DFT results

When ZrZnIn (space group Cmmm, no. 65) is calculated with DFT (r2SCAN), the wavelength of the reflectance dip is 610 nm and the reflectance at the dip minimum is 44 %.

We ran r²SCAN+rVV10 on ZnAlSn2As4 (space group I-42m) and found that its wavelength of the reflectance dip is 740 nm and its reflectance at the dip minimum is 16 %.

We ran DFT (r2SCAN) on Sc₃Rh (space group Immm, no. 71) and found that its wavelength of the reflectance dip is 400 nm and its reflectance at the dip minimum is 39 %.

We ran r²SCAN+rVV10 on CaNi₄Bi₁₂ (space group Im3̄, no. 204) and found that its wavelength of the reflectance dip is 460 nm and its reflectance at the dip minimum is 58 %.

We ran DFT (r2SCAN) on Sr2Gd2Ge2O (space group I4/mmm) and found that its wavelength of the reflectance dip is 580 nm and its reflectance at the dip minimum is 34 %.

When V₂WCr (space group F4̄3m, no. 216) is calculated with DFT (r2SCAN), the wavelength of the reflectance dip is 430 nm and the reflectance at the dip minimum is 54 %.

We ran DFT (r2SCAN) on MoCrRh₆ (space group P4/mmm, no. 123) and found that its wavelength of the reflectance dip is 500 nm and its reflectance at the dip minimum is 68 %.

When PrRuSi₂ (space group P2₁/m, no. 11) is calculated with DFT (r2SCAN), the wavelength of the reflectance dip is 460 nm and the reflectance at the dip minimum is 41 %.

We ran r²SCAN+rVV10 on Co₂PtTe₆ (space group P3̄1m, no. 162) and found that its wavelength of the reflectance dip is 630 nm and its reflectance at the dip minimum is 52 %.

We ran DFT (r2SCAN) on Sc4SiAsTe2 (space group P2/m) and found that its wavelength of the reflectance dip is 500 nm and its reflectance at the dip minimum is 35 %.

We ran DFT (r2SCAN) on Sc₂PdO (space group C2/m, no. 12) and found that its wavelength of the reflectance dip is 420 nm and its reflectance at the dip minimum is 27 %.

We ran DFT (r2SCAN) on NdIrIn₂ (space group Cmcm, no. 63) and found that its wavelength of the reflectance dip is 500 nm and its reflectance at the dip minimum is 49 %.

We ran DFT (r2SCAN) on Pd2HfSb (space group P4/mmm) and found that its wavelength of the reflectance dip is 460 nm and its reflectance at the dip minimum is 47 %.

We ran DFT (r2SCAN) on La₂PdPt₃Sn₂ (space group P3m1, no. 156) and found that its wavelength of the reflectance dip is 570 nm and its reflectance at the dip minimum is 33 %.

When BaLa₄In₅ (space group P4/mmm, no. 123) is calculated with DFT (r2SCAN), the wavelength of the reflectance dip is 660 nm and the reflectance at the dip minimum is 59 %.

When Ba₂PdO₂F₂ (space group I4/mmm, no. 139) is calculated with DFT (r2SCAN), the wavelength of the reflectance dip is 740 nm and the reflectance at the dip minimum is 5 %.

We ran DFT (r2SCAN) on ScMgAl (space group P6₃/mmc, no. 194) and found that its wavelength of the reflectance dip is 460 nm and its reflectance at the dip minimum is 42 %.

We ran r²SCAN+rVV10 on ordered LaTe₀.₂₅S₀.₇₅ (space group P6₃/mmc, no. 194) and found that its wavelength of the reflectance dip is 530 nm and its reflectance at the dip minimum is 12 %.

We ran DFT (r2SCAN) on Ca₃CrN₃ (space group P6₃/m, no. 176) and found that its wavelength of the reflectance dip is 420 nm and its reflectance at the dip minimum is 19 %.

When LaGaSi₂ (space group P3̄m1, no. 164) is calculated with DFT (r2SCAN), the wavelength of the reflectance dip is 500 nm and the reflectance at the dip minimum is 46 %.

We ran DFT (r2SCAN) on Sc₄HfRu (space group P4/mmm, no. 123) and found that its wavelength of the reflectance dip is 400 nm and its reflectance at the dip minimum is 42 %.

When ScCuZn4 (space group Pmma) is calculated with DFT (r2SCAN), the wavelength of the reflectance dip is 400 nm and the reflectance at the dip minimum is 52 %.

We ran DFT (r2SCAN) on SrLa₂Rh₂ (space group C2/m, no. 12) and found that its wavelength of the reflectance dip is 550 nm and its reflectance at the dip minimum is 44 %.

We ran DFT (r2SCAN) on LaMg₂PtIn (space group I4mm, no. 107) and found that its wavelength of the reflectance dip is 420 nm and its reflectance at the dip minimum is 44 %.

When CaCoGa₆ (space group P4/mmm, no. 123) is calculated with DFT (r2SCAN), the wavelength of the reflectance dip is 710 nm and the reflectance at the dip minimum is 45 %.

When Ca2Ag7Al12 (space group P-6) is calculated with DFT (r2SCAN), the wavelength of the reflectance dip is 700 nm and the reflectance at the dip minimum is 64 %.

When PdSi2 (space group Cmce) is calculated with DFT (r2SCAN), the wavelength of the reflectance dip is 700 nm and the reflectance at the dip minimum is 48 %.

When YCuSn (space group Pnma, no. 62) is calculated with DFT (r2SCAN), the wavelength of the reflectance dip is 440 nm and the reflectance at the dip minimum is 42 %.

When Nb₄ZnSnC₂ (space group P6̄m2, no. 187) is calculated with DFT (r2SCAN), the wavelength of the reflectance dip is 460 nm and the reflectance at the dip minimum is 45 %.

When La₅Au (space group P4/mmm, no. 123) is calculated with DFT (r2SCAN), the wavelength of the reflectance dip is 580 nm and the reflectance at the dip minimum is 61 %.

When NaCl-type rhodium monohydride is calculated with DFT (r2SCAN), the wavelength of the reflectance dip is 430 nm and the reflectance at the dip minimum is 46 %.

We ran DFT (r2SCAN) on Y₂Ni₃CuSn₄ (space group P4̄m2, no. 115) and found that its wavelength of the reflectance dip is 600 nm and its reflectance at the dip minimum is 41 %.